First-principles data

With SOGGA11, we obtain for YCuSnS3 (space group Ama2) a photon energy at which the absorption coefficient reaches 10 μm⁻¹ of 2.242 eV, a reflectance R at λ = 589 nm of 35.99 %, a 589 nm refractive index of 3.981, an imaginary part of the refractive index at 589 nm of 0.262, a 193 nm refractive index of 1.630 and an imaginary part of the refractive index at 193 nm of 2.013. Calculations on AsAu6Cs2Rb4Sb3 (space group Pm) with hybrid DFT (HSE06) yield a photon energy at which the absorption coefficient reaches 10 μm⁻¹ of 2.196 eV, a reflectance R at λ = 589 nm of 36.11 %, a 589 nm refractive index of 3.981, an imaginary part of the refractive index at 589 nm of 0.336, a 193 nm refractive index of 1.290 and an imaginary part of the refractive index at 193 nm of 1.368. Calculations on Al4As2CdP2S (space group Pm) with MS0 yield a photon energy at which the absorption coefficient reaches 10 μm⁻¹ of 3.575 eV, a reflectance R at λ = 589 nm of 23.32 %, a 589 nm refractive index of 2.868, an imaginary part of the refractive index at 589 nm of 0.000, a 193 nm refractive index of 1.870 and an imaginary part of the refractive index at 193 nm of 2.572. With mBJ, we obtain for Ga2GeMgN4 (space group Amm2) a photon energy at which the absorption coefficient reaches 10 μm⁻¹ of 4.318 eV, a reflectance R at λ = 589 nm of 14.57 %, a 589 nm refractive index of 2.233, an imaginary part of the refractive index at 589 nm of 0.064, a 193 nm refractive index of 2.657 and an imaginary part of the refractive index at 193 nm of 0.492. Calculations on Mg4S3SnTe2 (space group Cm) with MN15-L yield a photon energy at which the absorption coefficient reaches 10 μm⁻¹ of 2.248 eV, a reflectance R at λ = 589 nm of 32.51 %, a 589 nm refractive index of 3.651, an imaginary part of the refractive index at 589 nm of 0.086, a 193 nm refractive index of 2.156 and an imaginary part of the refractive index at 193 nm of 2.076. Calculations on AlKSe2 (space group C2/c) with MN12-SX yield a photon energy at which the absorption coefficient reaches 10 μm⁻¹ of 4.350 eV, a reflectance R at λ = 589 nm of 13.20 %, a 589 nm refractive index of 2.141, an imaginary part of the refractive index at 589 nm of 0.000, a 193 nm refractive index of 2.571 and an imaginary part of the refractive index at 193 nm of 1.624. Calculations on AgBa4Cu3Sb4Sr4 (space group P-43m) with hybrid DFT (HSE06) yield a photon energy at which the absorption coefficient reaches 10 μm⁻¹ of 0.958 eV, a reflectance R at λ = 589 nm of 35.03 %, a 589 nm refractive index of 2.928, an imaginary part of the refractive index at 589 nm of 1.612, a 193 nm refractive index of 0.863 and an imaginary part of the refractive index at 193 nm of 1.655. Calculations on Lu2ZrTiO7 (space group Imma) with DFT (r2SCAN) yield a photon energy at which the absorption coefficient reaches 10 μm⁻¹ of 3.738 eV, a reflectance R at λ = 589 nm of 15.60 %, a 589 nm refractive index of 2.306, an imaginary part of the refractive index at 589 nm of 0.000, a 193 nm refractive index of 2.507 and an imaginary part of the refractive index at 193 nm of 0.710.